First-principles data

Formula	Symmetry	measured	Method	Computed bandgap [eV]
GaAl2RhO6	R-3	-	r²SCAN	2.8
Nb5Si3	I4/mcm	band gap 0 eV (metallic, no gap)	r²SCAN	0.0